Simulation summary

compound  symmetry  case  theory  remark  result  measured
cubic ScZrRuCo  F4̄3m, no. 216  Pd_Co center, 1/8 substitution  r2SCAN  doubtful: the cells may be in different spin or electronic states, so their differences needn't come from the stated change  substitution energy -2.4 eV  -
ScPtPdIn  F-43m  Ge substituting for In, 1 in 8  HSEsol  -  mean density of states in a window of roughly ±0.4 eV centred on EF 0.366 states/eV per atom  -
trigonal ordered ZrSe₀.₅Te₁.₅  P3̄m1, no. 164  2D sheet, 1-layer slab  r2SCAN+D3(BJ)  -  mean density of states in a window of roughly ±0.2 eV centred on EF 0.145 states/eV per atom  -
trigonal Hf₆PdAs₂  P31m, no. 157  neutral V_As center, simulation box of 27 atoms  HSE06  -  mean density of states in a window of roughly ±0.4 eV centred on EF 0.556 states/eV per atom  -
tetragonal ordered YTe₀.₅Se₀.₅  P4mm, no. 99  I_Te center, 1/8 substitution  PBEsol  -  mean density of states in a window of roughly ±0.4 eV centred on EF 0.504 states/eV per atom  -
monoclinic CaYO₄  Cm, no. 8  (010) surface plane, slab thickness = 3.7 Å  LDA  doubtful: it includes the strain energy of another functional's geometry  surface energy per unit area 1.2 J m⁻²  -
trigonal Ba₂Pt₄InSn  P3̄m1, no. 164  (101̄0) surface plane, slab thickness = 12.0 Å  HSE06  -  vacuum work function 3.4 eV  -
ZrSiO4  I41/amd  Zn substituting for Zr, 1 in 6  BEEF-vdW  doubtful: the moment doesn't fit the electron count, so bands are partly filled on this k-mesh  calculated widest DOS gap near the Fermi level EF 4.438 eV; calculated energy of the lowest unoccupied state relative to the highest occupied state 0.000 eV  undoped ZrSiO4 (body-centred tetragonal, I41/amd): band gap 6.5 eV (approximate experimental value)
triclinic Hf₂ZnSi  P1̄, no. 2  Ni_Si center, 1/8 substitution  HSE06  -  mean density of states in a window of roughly ±0.4 eV centred on EF 0.492 states/eV per atom  -
monoclinic In₃Ga₃Al₂N₈  Pm, no. 6  neutral In_Ga center (site 3 of 3), simulation box of 32 atoms  HSE06  -  calculated widest DOS gap near the Fermi level EF 2.218 eV; calculated energy of the lowest unoccupied state relative to the highest occupied state 2.218 eV  -
Hf2Ta2V3C7  R-3m  -  optB86b-vdW  doubtful: it includes the strain energy of another functional's geometry  formation energy -0.7 eV atom⁻¹  -
tetragonal La₅Cu₄P₄O₄Cl₂  I4/mmm, no. 139  neutral Cl_Cu center, 38 atoms per supercell, pure elements as reference  r2SCAN+SOC  doubtful: it includes the strain energy of another functional's geometry  formation energy 0.7 eV  -
MgPt3Ga3  R-3  -  PBEsol  without LO-TO splitting  highest-frequency Γ mode without LO–TO splitting 275 cm⁻¹  -
orthorhombic Co₂PtCu₂  Immm, no. 71  -  PBEsol  -  mean density of states in a window of roughly ±0.2 eV centred on EF 0.881 states/eV per atom; degree of spin polarisation around EF -56.29 %; max. atomic spin moment ms 1.667 μB  -
monoclinic Sr₃Ag₂In₉  C2/m, no. 12  -  optB88-vdW  -  mean density of states in a window of roughly ±0.4 eV centred on EF 0.315 states/eV per atom  -
Mn3Co  P4/mmm  -  SevenNet-l3i5 (machine-learned potential)  doubtful: it relaxed to a cell whose proportions differ from the given one's by over 8%  elastic modulus C11 272.0 GPa; elastic modulus C12 319.0 GPa; elastic modulus C13 257.6 GPa; elastic modulus C33 435.5 GPa; elastic modulus C44 160.2 GPa  -